First-principles data

| crystal | space group | system | method | remark | result |
|---|---|---|---|---|---|
| rutile tin(IV) oxide | P42/mnm | complex of In at the Sn position and Sb at the Sn position, lowest-energy configuration for each charge state | DFT-HSE06 | not checked against measurements | P_min (q = 0), lowest principal value of the elastic dipole tensor P_ij (P > 0 for expansion) 1.4 eV; intermediate eigenvalue of the elastic dipole tensor in charge state 0 (positive for lattice expansion) 1.6 eV; highest principal component of the elastic dipole tensor, P_max (charge state 0, positive for expansion of the host) 2.3 eV |
| monoclinic zirconium oxide | P21/c | complex of Mg at the Zr position and Y at the Zr position, lowest-energy configuration for each charge state | DFT-HSE06 | not checked against measurements | lowest principal elastic dipole moment at charge -1 and E_F = E_v (positive sign: defect expands the lattice) -1.6 eV; median eigenvalue of P_ij for q = -1 and E_F = E_v (positive = lattice expansion) 3.9 eV; largest principal value of the elastic dipole tensor in charge state -1 with the Fermi level at the VBM (positive for lattice expansion) 15.3 eV |
| c-boron nitride | - | complex of Be at the B position and Mg at the B position, lowest-energy configuration for each charge state | DFT-HSE06 | not checked against measurements | lowest principal elastic dipole moment at charge -1 and E_F = E_v (positive sign: defect expands the lattice) 23.8 eV; median eigenvalue of P_ij for q = -1 and E_F = E_v (positive = lattice expansion) 35.2 eV; largest principal value of the elastic dipole tensor in charge state -1 with the Fermi level at the VBM (positive for lattice expansion) 35.2 eV |
| wurtzite GaN | P63mc | Mg on Ga's site next to Mn on Ga's site, in its lowest form at each charge | DFT-r2SCAN | not checked against measurements | P_min (q = 0), lowest principal value of the elastic dipole tensor P_ij (P > 0 for expansion) -0.7 eV; intermediate eigenvalue of the elastic dipole tensor in charge state 0 (positive for lattice expansion) 1.5 eV; highest principal component of the elastic dipole tensor, P_max (charge state 0, positive for expansion of the host) 7.1 eV |
| hexagonal La2O3 | P-3m1 | Hf on La's site next to a vacancy of O, in its lowest form at each charge | DFT-r2SCAN | not checked against measurements | lowest principal elastic dipole moment at charge +3 and E_F = E_v (positive sign: defect expands the lattice) -10.5 eV; median eigenvalue of P_ij for q = +3 and E_F = E_v (positive = lattice expansion) -10.2 eV; largest principal value of the elastic dipole tensor in charge state +3 with the Fermi level at the VBM (positive for lattice expansion) 2.4 eV |
| wurtzite zinc monoxide | P63mc | complex of Li at the Zn position and Na at the Zn position, lowest-energy configuration for each charge state | DFT-HSE06 | not checked against measurements | lowest principal elastic dipole moment at charge -1 and E_F = E_v (positive sign: defect expands the lattice) 2.2 eV; median eigenvalue of P_ij for q = -1 and E_F = E_v (positive = lattice expansion) 3.4 eV; largest principal value of the elastic dipole tensor in charge state -1 with the Fermi level at the VBM (positive for lattice expansion) 3.8 eV |
| beta-trisilicon tetranitride | - | complex of Mg at the Si position and a H interstitial defect, lowest-energy configuration for each charge state | DFT-r2SCAN | the pair may not be bound; not checked against measurements | lowest principal elastic dipole moment at charge -3 and E_F = E_v (positive sign: defect expands the lattice) 18.4 eV; median eigenvalue of P_ij for q = -3 and E_F = E_v (positive = lattice expansion) 23.1 eV; largest principal value of the elastic dipole tensor in charge state -3 with the Fermi level at the VBM (positive for lattice expansion) 28.3 eV |
| Si2N2O | Cmc21 | vacancy of O next to a vacancy of Si, in its lowest form at each charge | DFT-HSE06 | the spin is unsure; the supercell may bias an open shell's anisotropy; not checked against measurements | P_min (q = 0), lowest principal value of the elastic dipole tensor P_ij (P > 0 for expansion) -0.5 eV; intermediate eigenvalue of the elastic dipole tensor in charge state 0 (positive for lattice expansion) 3.6 eV; highest principal component of the elastic dipole tensor, P_max (charge state 0, positive for expansion of the host) 4.2 eV |
| alpha-Al2O3 | R-3c | Ga on Al's site next to Hf on Al's site, in its lowest form at each charge | DD-r²SCAN | not checked against measurements | lowest principal elastic dipole moment at charge +1 and E_F = E_v (positive sign: defect expands the lattice) 21.4 eV; median eigenvalue of P_ij for q = +1 and E_F = E_v (positive = lattice expansion) 21.4 eV; largest principal value of the elastic dipole tensor in charge state +1 with the Fermi level at the VBM (positive for lattice expansion) 24.3 eV |
| 2H-aluminium nitride | - | complex of Y at the Al position and the N vacancy, lowest-energy configuration for each charge state | DFT-HSE06 | not checked against measurements | lowest principal elastic dipole moment at charge +1 and E_F = E_v (positive sign: defect expands the lattice) 8.4 eV; median eigenvalue of P_ij for q = +1 and E_F = E_v (positive = lattice expansion) 11.7 eV; largest principal value of the elastic dipole tensor in charge state +1 with the Fermi level at the VBM (positive for lattice expansion) 15.6 eV |
| ordered Hf0.5Zr0.5O2 | Pc | complex of Y at the Hf position and a H interstitial defect, alloy with ordered site occupancies, energetically preferred defect structure taken separately for each charge | DD-r²SCAN | the supercell may bias an open shell's anisotropy; not checked against measurements | lowest principal elastic dipole moment at charge +1 and E_F = E_v (positive sign: defect expands the lattice) 9.8 eV; median eigenvalue of P_ij for q = +1 and E_F = E_v (positive = lattice expansion) 13.4 eV; largest principal value of the elastic dipole tensor in charge state +1 with the Fermi level at the VBM (positive for lattice expansion) 15.2 eV |
| 4H-carborundum | - | complex of B at the C position and Sc at the Si position, lowest-energy configuration for each charge state | DFT-HSE06 | not checked against measurements | lowest principal elastic dipole moment at charge -1 and E_F = E_v (positive sign: defect expands the lattice) 14.0 eV; median eigenvalue of P_ij for q = -1 and E_F = E_v (positive = lattice expansion) 21.8 eV; largest principal value of the elastic dipole tensor in charge state -1 with the Fermi level at the VBM (positive for lattice expansion) 22.9 eV |
| monoclinic gallia | - | complex of Hf at the Ga position and Mg at the Ga position, lowest-energy configuration for each charge state | DFT-HSE06 | not checked against measurements | P_min (q = 0), lowest principal value of the elastic dipole tensor P_ij (P > 0 for expansion) 11.1 eV; intermediate eigenvalue of the elastic dipole tensor in charge state 0 (positive for lattice expansion) 12.4 eV; highest principal component of the elastic dipole tensor, P_max (charge state 0, positive for expansion of the host) 12.8 eV |
| c-boron monoarsenide | - | complex of C at the As position and the B vacancy, lowest-energy configuration for each charge state | DFT-HSE06 | the spin is unsure; not checked against measurements | lowest principal elastic dipole moment at charge -1 and E_F = E_v (positive sign: defect expands the lattice) -16.5 eV; median eigenvalue of P_ij for q = -1 and E_F = E_v (positive = lattice expansion) -16.5 eV; largest principal value of the elastic dipole tensor in charge state -1 with the Fermi level at the VBM (positive for lattice expansion) -0.3 eV |
| rhombohedral lanthanum aluminum oxide | R-3c | Cr at the Al position, lowest-energy configuration for each charge state | DFT-HSE06 | rough, as the host's stress is far from linear; the supercell may bias an open shell's anisotropy; not checked against measurements | P_min (q = 0), lowest principal value of the elastic dipole tensor P_ij (P > 0 for expansion) 4.7 eV; intermediate eigenvalue of the elastic dipole tensor in charge state 0 (positive for lattice expansion) 5.9 eV; highest principal component of the elastic dipole tensor, P_max (charge state 0, positive for expansion of the host) 5.9 eV |
| Ni | Fm-3m | Re on Ni's site next to a vacancy of Ni, in the lowest form on its migration path | RPBE | a rival form or path lies close; this method missed its lab check | P_min, lowest principal value of the elastic dipole tensor P_ij (P > 0 for expansion) 0.0 eV; middle principal value of the elastic dipole tensor P_ij (positive = expands the crystal) 0.1 eV; largest principal value of the elastic dipole tensor (positive for lattice expansion) 0.1 eV |
| cubic Sc2O3 | Ia-3 | interstitial Ge, in the lowest form on its migration path | DD-r²SCAN | not checked against measurements | lowest principal elastic dipole moment at charge +4 and E_F = E_v (positive sign: defect expands the lattice) 12.9 eV; median eigenvalue of P_ij for q = +4 and E_F = E_v (positive = lattice expansion) 12.9 eV; largest principal value of the elastic dipole tensor in charge state +4 with the Fermi level at the VBM (positive for lattice expansion) 16.5 eV |
| cubic yttrium(III) oxide | - | complex of Hf at the Y position and the O vacancy, lowest-energy configuration for each charge state | DFT-HSE06 | the supercell may bias an open shell's anisotropy; not checked against measurements | P_min (q = 0), lowest principal value of the elastic dipole tensor P_ij (P > 0 for expansion) -6.6 eV; intermediate eigenvalue of the elastic dipole tensor in charge state 0 (positive for lattice expansion) -4.2 eV; highest principal component of the elastic dipole tensor, P_max (charge state 0, positive for expansion of the host) -2.1 eV |
| α-germanium | - | complex of a substitutional Bi dopant and a substitutional Bi dopant, lowest-energy configuration for each charge state | DFT-HSE06 | the pair may not be bound | lowest principal elastic dipole moment at charge +2 and E_F = E_v (positive sign: defect expands the lattice) 14.5 eV; median eigenvalue of P_ij for q = +2 and E_F = E_v (positive = lattice expansion) 16.3 eV; largest principal value of the elastic dipole tensor in charge state +2 with the Fermi level at the VBM (positive for lattice expansion) 16.3 eV |
| monoclinic hafnium dioxide | - | complex of Sc at the Hf position and the O vacancy, lowest-energy configuration for each charge state | DD-r²SCAN | not checked against measurements | lowest principal elastic dipole moment at charge -1 and E_F = E_v (positive sign: defect expands the lattice) -3.4 eV; median eigenvalue of P_ij for q = -1 and E_F = E_v (positive = lattice expansion) -2.2 eV; largest principal value of the elastic dipole tensor in charge state -1 with the Fermi level at the VBM (positive for lattice expansion) 3.1 eV |
| fluorite calcium difluoride | - | complex of Y at the Ca position and the F vacancy, lowest-energy configuration for each charge state | DFT-HSE06 | not checked against measurements | P_min (q = 0), lowest principal value of the elastic dipole tensor P_ij (P > 0 for expansion) 1.2 eV; intermediate eigenvalue of the elastic dipole tensor in charge state 0 (positive for lattice expansion) 1.2 eV; highest principal component of the elastic dipole tensor, P_max (charge state 0, positive for expansion of the host) 2.1 eV |
| periclase (magnesium monoxide) | - | S interstitial defect, in the most stable geometry along its diffusion pathway | DFT-r2SCAN | a rival form or path lies close; not checked against measurements | P_min (q = 0), lowest principal value of the elastic dipole tensor P_ij (P > 0 for expansion) 26.3 eV; intermediate eigenvalue of the elastic dipole tensor in charge state 0 (positive for lattice expansion) 29.0 eV; highest principal component of the elastic dipole tensor, P_max (charge state 0, positive for expansion of the host) 39.5 eV |
| zinc-blende aluminium arsenide | - | complex of La at the Al position and the Al vacancy, in the most stable geometry along its diffusion pathway | DFT-PBEsol | not checked against measurements | lowest principal elastic dipole moment at charge -3 and E_F = E_v (positive sign: defect expands the lattice) -7.5 eV; median eigenvalue of P_ij for q = -3 and E_F = E_v (positive = lattice expansion) 4.6 eV; largest principal value of the elastic dipole tensor in charge state -3 with the Fermi level at the VBM (positive for lattice expansion) 5.4 eV |
| face-centered cubic platinum | - | substitutional P dopant | RPBE | the same calculation in PBEsol missed its lab check | P_min, lowest principal value of the elastic dipole tensor P_ij (P > 0 for expansion) 0.5 eV; middle principal value of the elastic dipole tensor P_ij (positive = expands the crystal) 0.5 eV; largest principal value of the elastic dipole tensor (positive for lattice expansion) 3.2 eV |